Calculated properties

Calculations on TiSnSe2Te2 (space group #6) with optB88-vdW (remark: doubtful) yield a DOS within ~0.2 eV of E_F of 0.369 states/eV per atom.